Calculated properties

alpha-quartz SiO2 (space group P3221, #154), phosphorus incorporated on the silicon sublattice next to an oxygen vacancy defect, charge 0, spin 1/2, about C1 symmetry, nucleus: O with 2 Si at 1.61 to 1.64 Å, 1.64 Å from the atom with the most spin, the lower in isotropic coupling's size of 2 such by DD-PBE0 on HSE06 geometries -> ¹⁷O A_iso -38.6 MHz, ¹⁷O dipolar hyperfine coupling T (A∥ = a_iso + 2T) -2.70 MHz, nuclear quadrupole coupling constant of ¹⁷O -5.66 MHz, local spin population from Voronoi analysis 0.018 electrons
InGaZnO4 quenched into the amorphous state at 3 K ps⁻¹, Ga atom (bonded to 4 O; 2.43 Å from the defect) at an O vacancy holding one H (charge -1; as H on metal; the missing O was bonded to 3 Ga; nearest metals Ga at 1.9 Å, Ga at 2.4 Å, Ga at 2.5 Å, Ga at 2.7 Å and Zn at 3.4 Å) by DFT-r2SCAN (remark: such values missed their lab check; a learned potential made the glass; it may ionize in a larger cell; metals trap two of the electrons, and in HSE06 such forms are almost never as stable as charge +1) -> ⁷¹Ga C_Q 17.9 MHz, asymmetry parameter of the nuclear quadrupole interaction 0.84
polar orthorhombic (Pca21) ZrO2 with Ga on 3.12% of the cation sites and Ta on 3.12% of the cation sites, stress-free, one quasi-random Zr30GaTaO64 cell by r²SCAN+rVV10 (remark: not checked against measurements) -> Hill-averaged bulk modulus 202 GPa, Hill-averaged shear modulus 105 GPa
Fe-doped monoclinic Hf0.5Zr0.5O2 (P21/c) with Fe on 6.25% of cation sites and charge-compensating vacancies on 1.56% of O sites, relaxed lattice parameters and positions (zero stress), one Hf15Zr15Fe2O63 SQS, no configurational averaging by DFT-r2SCAN (remark: not checked against measurements) -> relative energy with respect to the ferroelectric Pca2_1 phase -56.9 meV per formula unit